1. monoclinic Al2Ni4Y3 [C2/m]: DFT (r2SCAN) absorption of a small sphere in water (400 to 700 nm) 20 μm²/μm³, absorption of a small sphere in water (700 to 1350 nm) 5.9 μm²/μm³
2. orthorhombic Cr3K2As3 [Amm2]: DFT (r2SCAN) magnetisation 0.16 T, spin polarisation at Fermi level -21 %
3. ZrPdAu2 [Pmmn]: DFT (r2SCAN) unscreened plasma energy of free electrons 4.14 eV, least unscreened plasma energy over polarisations 3.22 eV, lowest plasmon 10.68 eV, sunlight absorbed by an opaque piece 46 %, daylight through a 10 nm film 30 %, width of hyperbolic range 0.00 eV
4. monoclinic C3H8CaNO7P [P2_1]: r²SCAN+rVV10 distance to the next valence band 0.00 eV
5. monoclinic C18H16N2S4 [P2_1/c]: r²SCAN+rVV10 shifted to the HSE06 gap refractive index at long wavelengths 1.95, electronic permittivity 3.78, refractive index at 589 nm 2.02, birefringence at long wavelengths 0.145, birefringence at 589 nm 0.156, Abbe number 16
6. LaPt2Ge3 [I4/mmm]: DFT (r2SCAN) electrons per atom (filled shells, Ge 4s) 1.4, band centre from the Fermi level (filled shells, Ge 4s) -8.96 eV, electrons per atom (filled shells, Ge 4p) 2.7, band centre from the Fermi level (filled shells, Ge 4p) -3.65 eV
7. tetragonal CrNiMg6O8 [P4/mmm]: r²SCAN+U net magnetic moment 0.0 μB/atom
8. P4S10 [P-1]: r²SCAN+rVV10 bulk modulus 10 GPa
9. hexagonal Cr3Ta2Ge [P6_3/mmc]: DFT (r2SCAN) formation energy -0.2 eV/atom
10. Sc3Rh4Ga8 [Fm-3m]: DFT (r2SCAN) mean Bader basin volume (Sc) 10.6 Å³, mean Bader basin volume (Rh) 20.3 Å³, mean Bader basin volume (Ga) 15.3 Å³
11. cubic IrNi4Zr [F-43m]: DFT (r2SCAN) (remark: metallic, and in good metals electrons carry most of the heat) bulk over shear modulus 2.02, longitudinal sound speed 5.75 km/s, transverse sound speed 3.14 km/s, mean sound speed 3.50 km/s, Debye temperature 448 K, minimum lattice thermal conductivity 1.2 W/(m K)
12. Sr2MgCu3Sn4 [P-4m2]: DFT (r2SCAN) calculated band gap 0.0 eV